clean GaAs(001)-c(4×4)α surface, reaction AsH3(g) → AsH2* + H* (dissociative adsorption; AsH2 goes to the Ga atom and H to the As atom) at the two atoms of one dimer (bare Ga and bare As), central member of a block of dimers, supercell area 1.28 nm² / rev-vdW-DF2//r2SCAN+rVV10 (remark: not checked against measurements) / adsorption energy before reaction (negative if bound) -0.48 eV / reaction energy with the separated reactants as the zero of energy, to the product -0.49 eV
S-substituted InP (F-43m, 3.7% S occupancy on the P site, 7.3×10²⁰ cm⁻³), non-SOC calculation, ordered array of charge-neutral dopants, undoped r2SCAN+rVV10 cell parameters / r²SCAN (remark: not checked against measurements) / number of free electrons per dopant atom 1
β-Si3N4(0001) with 6.0 NH2/nm² and 6.0 NH/nm², band of the antisymmetric C-H stretch of CH3 bonded to Si (4 modes per cell) at the reacting site after the step N-H* + SiMe2(NMe2)2 → N-SiMe2(NMe2)* + HNMe2, 1.5 nm² surface cell / r2SCAN+rVV10 (remark: the product may have lower forms) / average length of the stretching bonds 1.095 angstrom / axial component of the bond's Cartesian interatomic force constant 29.8 eV/Å²
Al/Ir-terminated IrAl(110) with one outermost Al atom replaced by Mg / BEEF-vdW on rescaled rev-vdW-DF2 geometries (remark: the same calculation in rev-vdW-DF2 missed its lab check on pure metals) / substitutional formation energy E_form (Mg supplied by solid magnesium, Al removed to solid aluminum) 0.54 eV / segregation energy E_seg with respect to the same type of site at a depth of 4.4 Å (negative if this site is favoured) -0.22 eV
interstitial H in amorphous Ga-Zn oxide (Ga:Zn = 1:1), charge -1, with H bonded to Zn at 1.65 Å, Zn at 1.82 Å, and 2.68 Å from the nearest O / r²SCAN (remark: a learned potential made the glass; this method's wavenumbers just missed their lab check) / maximum harmonic vibrational wavenumber of H 1551 cm-1 / net charge on H by Bader partitioning -0.45 e
layered hexagonal (held flat) ZnO with Mg on 25% of the cation sites, with the dopants confined to every second basal plane, stress-free, Zn36Mg12O48 cell / r2SCAN+rVV10 / Zn effective coordination number 4.7 / average bond length lav of Zn 2.036 angstrom / Mg effective coordination number 4.7 / average bond length lav of Mg 2.032 angstrom / O effective coordination number 4.7 / average bond length lav of O 2.035 angstrom
InGaZnO4 (amorphous, low density, 5.24 g/cm³), In atom (with a share of the trapped electrons; neighbours O at 2.10, 2.25, 2.26 and 2.30 Å; nearest metal In at 2.74 Å; 1.98 Å from the defect) at an O vacancy holding one H (charge -1; as H on metal; the missing O was bonded to 2 In and 1 Ga; nearest metals In at 1.6 Å, In at 2.0 Å, In at 2.9 Å, In at 3.5 Å and Ga at 3.5 Å) / HSE06 on r2SCAN geometries (remark: such values missed their lab check, which had only other elements; a learned potential made the glass; metals trap two of the electrons, and in HSE06 such forms are almost never as stable as charge +1) / ¹¹⁵In nuclear quadrupole coupling constant (C_Q) -401 MHz / EFG asymmetry parameter η 0.33
sapphire (aluminum(III) oxide), migration of the H interstitial, path: the lowest for long-range travel, charge +1 / r²SCAN (remark: not checked against measurements) / diffusion energy barrier 0.88 eV / ΔVm (> 0 if the migration barrier rises under compression) 0.5 Å3 / ∂Em/∂ε_biax in the (001) plane, tensile strain positive 9 meV/% / minimum strain derivative of the migration barrier over orientations, uniaxial stress along [100] (tensile strain positive) -18 meV/% / highest change in migration barrier per unit tensile strain over all orientations, uniaxial stress along [100] 45 meV/%
substrate-free ZrO2 film 6 cation layers thick, cut parallel to the (110) plane of the tetragonal P42/nmc crystal, orientation given for a 3.6 × 3.6 × 5.2 Å bulk cell, each surface carrying 1 adsorbed NH3 per 26 Å² / HSE06 on r2SCAN+rVV10 geometries (remark: not checked against measurements; it may have no barrier to the lower form; sensitive to the arrangement of H; only metastable; the k-mesh can miss a band edge) / ionization potential (IP) at the face with the higher vacuum level 6.94 eV / ionization potential (IP) at the face with the lower vacuum level 6.87 eV / electron affinity referenced to the higher of the slab's two vacuum levels 1.70 eV / E_vac − E_CBM on the side where the vacuum level is lower 1.64 eV / theoretical bandgap (counting any surface states) 5.2 eV
unsupported 8-cation-layer (001) slab cleaved from ferroelectric o-Hf0.5Zr0.5O2 (Pca21), bare slab with optimized in-plane lattice, c as the polar axis, Hf planes alternating with Zr planes, areas and positive/negative faces defined as cut / HSE06 on r2SCAN+rVV10 geometries (remark: not checked against measurements; the film left that phase as it relaxed, and what it became depends on the search) / slab energy in excess of the bulk crystal divided by the total area of both surfaces 0.841 J/m² / E_rel (reference: bulk monoclinic P21/c) 240.6 meV per cation / vacuum level on the side the polarization points toward minus that on the opposite side 0.01 eV
amorphous indium gallium zinc oxide with an atomic ratio of In:Ga:Zn = 5:1:6, O atom (bonded to 2 In and 2 Zn; 3.90 Å from the defect) at interstitial H (charge -1; as a hydroxyl; nearest metals In at 2.6 Å, Zn at 2.6 Å, In at 2.7 Å, Zn at 2.7 Å and In at 2.8 Å) / r²SCAN (remark: not checked against measurements; a learned potential made the glass; the structure isn't a minimum in HSE06; it may ionize in a larger cell; metals trap two of the electrons, and in HSE06 such forms are almost never as stable as charge +1; without the cell's charged background, about 0.2 eV higher per unit of positive charge; with the core hole its sign may differ) / initial-state contribution to the O 1s binding energy shift from the average over O atoms in the defect-free film 0.04 eV / initial-state chemical shift of the O 1s XPS binding energy from the same atom's defect-free value -0.03 eV
amorphous In-Ga-Zn oxide (In:Ga:Zn = 2:1:3), O atom (bonded to 3 In and 1 Zn; 3.22 Å from the defect) at an O vacancy (charge 0; the missing O was bonded to 1 In and 2 Zn; nearest metals In at 1.2 Å, Zn at 2.3 Å, Zn at 2.4 Å, In at 3.0 Å and Zn at 3.1 Å) / LAK on r2SCAN geometries (remark: such values missed their lab check; a learned potential made the glass; includes a lasting rearrangement of the glass) / ¹⁷O C_Q 2.57 MHz